crystal, symmetry, system, method, remark, result, experiment
β-trisilicon tetranitride, -, -, DFT-HSE06, -, computed electronic band gap 5.71 eV, Si3N4 (amorphous): band gap 5.0 eV (approximate value)
HfZrO4, Pmmn, "(010) surface, 5.4 Å film", HSE06@PBE, -, computed minimum vertical band gap 4.407 eV, -
tetragonal In4CuAg, I422, -, DFT-PBE, -, volume per atom 21.9 Å3/atom, -
orthorhombic NiGe, Pnma, "(010) surface, 7.0 Å film", DFT (LDA), -, DOS near EF (about ±0.4 eV) 0.550 states/eV per atom, -
cubic ordered Ta0.5Nb0.5Co2, F-43m, "neutral point defect Nb_Ta, relative to the pure elements, supercell of 24 atoms", MACE-MPA-0 (machine-learned potential), -, formation energy 0.22 eV, -
rhombohedral Cd2BeMg2Te5(11-20) slab, R3m, 9.0 Å thick layer, r2SCAN+rVV10, -, conduction band minimum below the vacuum level 3.47 eV, -
hexagonal Mg7Li, P-6m2, "neutral point defect V_Mg (site 2 of 3), +0.5% biaxial strain in the (0001) plane, 48-atom supercell", PBE+D3(BJ), -, DOS near EF (about ±0.4 eV) 0.410 states/eV per atom, -
KO4Cl, -, "slab cut parallel to the (001) plane, thickness: approx. 7 Å", RPBE, -, ionisation energy 7.35 eV, -
scheelite-type yttrium orthoarsenate(001) slab, -, 5.6 Å thick layer, DFT-PBEsol, -, γ_surf 0.83 J/m², -
SnGeH, -, 2D sheet, DFT (LDA), -, ionisation energy 4.66 eV, -
rhombohedral SbScSeTe2, R3m, -, DFT (LDA), -, volume per atom 27.4 Å3/atom, -
tetragonal InCo2TiN, P4/mmm, -, DFT-r2SCAN, doubtful, enthalpy of mixing ΔH_mix from the Pm-3m end members Ti3InN and Co3InN -24.14 meV per atom, -
rhombohedral gallium monosulfide (GaS), R-3m, "2D sheet, 2 ML", PBE+D3(BJ), -, conduction band minimum below the vacuum level 3.96 eV, -
Ga2AlAs3, Cc, -, DFT-PBEsol, -, computed electronic band gap 0.91 eV, -
hafnium nitride bromide (HfNBr), -, "neutral point defect V_N in a sheet, calculated in a cell of 24 atoms", DFT-PBEsol, -, vertical height h between the lowest and highest atoms 5.829 Å; mean outward relaxation of the nearest neighbours around the defect 0.045 Å; maximum change in position of a host atom 0.102 Å, -
B2 FeRh, Pm-3m, "(110) surface, 12.6 Å film", WC, -, DOS near EF (about ±0.2 eV) 0.943 states/eV per atom; spin polarisation near the Fermi level -61.71 %; largest single-site spin moment (m_max) 3.199 μB, -